DFT results

## Pt7VCa2P3 (I-4m2)
r2SCAN results
avg. Bader vol. (Ca): 12.2 Å^3
avg. Bader vol. (V): 9.7 Å^3
avg. Bader vol. (Pt): 19.8 Å^3
avg. Bader vol. (P): 15.0 Å^3

## VRuAgO6 (C2/c)
r2SCAN results
avg. Bader vol. (Ag): 14.9 Å^3
avg. Bader vol. (Ru): 9.7 Å^3
avg. Bader vol. (V): 6.2 Å^3
avg. Bader vol. (O): 12.0 Å^3

## LiB6O9F (Pna21)
r2SCAN results
avg. Bader vol. (Li): 3.1 Å^3
avg. Bader vol. (B): 1.5 Å^3
avg. Bader vol. (O): 16.3 Å^3
avg. Bader vol. (F): 16.5 Å^3

## ZnPtMg (P-6m2)
r2SCAN results
avg. Bader vol. (Mg): 5.6 Å^3
avg. Bader vol. (Pt): 26.4 Å^3
avg. Bader vol. (Zn): 15.3 Å^3

## WTa15 (Pm-3m)
r2SCAN results
avg. Bader vol. (Ta): 17.7 Å^3
avg. Bader vol. (W): 20.3 Å^3

## Ir2La3O (C2/c)
r2SCAN results
avg. Bader vol. (La): 22.2 Å^3
avg. Bader vol. (Ir): 30.2 Å^3
avg. Bader vol. (O): 15.7 Å^3

## Be2TlKCl6 (C2/c)
r2SCAN+rVV10 results
avg. Bader vol. (K): 21.2 Å^3
avg. Bader vol. (Tl): 31.5 Å^3
avg. Bader vol. (Be): 2.0 Å^3
avg. Bader vol. (Cl): 34.8 Å^3

## CaLa2Ni8Pt (R-3m)
r2SCAN results
avg. Bader vol. (Ca): 12.4 Å^3
avg. Bader vol. (La): 19.5 Å^3
avg. Bader vol. (Ni): 14.0 Å^3
avg. Bader vol. (Pt): 21.1 Å^3

## ZrFeSr2O6 (Fm-3m)
r2SCAN+U results
avg. Bader vol. (Sr): 16.2 Å^3
avg. Bader vol. (Fe): 6.7 Å^3
avg. Bader vol. (Zr): 9.6 Å^3
avg. Bader vol. (O): 13.1 Å^3

## BaCa2Au3 (Cmmm)
r2SCAN results
avg. Bader vol. (Ba): 25.3 Å^3
avg. Bader vol. (Ca): 14.4 Å^3
avg. Bader vol. (Au): 34.2 Å^3

## Al8Co2Sm (Pbam)
r2SCAN results
avg. Bader vol. (Sm): 19.3 Å^3
avg. Bader vol. (Co): 30.7 Å^3
avg. Bader vol. (Al): 11.7 Å^3

## Rh9RuV2 (P4/mmm)
r2SCAN results
avg. Bader vol. (V): 9.1 Å^3
avg. Bader vol. (Ru): 13.6 Å^3
avg. Bader vol. (Rh): 14.5 Å^3